{"compound": "Al7GaN8", "space_group": "Amm2", "system": "neutral Ga-site vacancy (V(Ga)), 64 atoms per supercell, pure elements as reference", "method": "r2SCAN", "defect formation energy [eV]": 6.44}
{"compound": "Ba2InPd4Sn3", "space_group": "P-4m2", "system": "neutral Pd-site vacancy (V(Pd)) (site 2 of 3), 30 atoms per supercell, pure elements as reference", "method": "r2SCAN", "defect formation energy [eV]": 1.24}
{"compound": "BiI2O2Y", "space_group": "P4mm", "system": "neutral Bi self-interstitial (Bi(i)), 24 atoms per supercell, pure elements as reference", "method": "r2SCAN", "remark": "doubtful: it includes the strain energy of another functional's geometry", "defect formation energy [eV]": 5.00}
{"compound": "AuCa2Ge4Ni3", "space_group": "P-4m2", "system": "neutral antisite Ge on the Ni sublattice (Ge(Ni)) (4-fold site), 30 atoms per supercell, pure elements as reference", "method": "r2SCAN", "defect formation energy [eV]": 0.17}
{"compound": "Au9Mg2", "space_group": "P-1", "system": "neutral Mg-site vacancy (V(Mg)), 33-atom host supercell, Mg-rich regime", "method": "r2SCAN", "defect formation energy [eV]": 2.04}
{"compound": "AuPd6Pt", "space_group": "P4/mmm", "system": "neutral Pd-site vacancy (V(Pd)) (next to 2 Au, 8 Pd and 2 Pt), 32 atoms per supercell, pure elements as reference", "method": "PBEsol", "defect formation energy [eV]": 1.29}
{"compound": "MgO6Zn5", "space_group": "P2", "system": "neutral O-site vacancy (V(O)) (next to 4 Zn), 24 atoms per supercell, pure elements as reference", "method": "r2SCAN", "defect formation energy [eV]": 4.24}
{"compound": "Al12RhRu", "space_group": "Amm2", "system": "neutral Al-site vacancy (V(Al)) (next to 9 Al, 1 Rh and 1 Ru), 28 atoms per supercell, pure elements as reference", "method": "PBEsol", "defect formation energy [eV]": 0.72}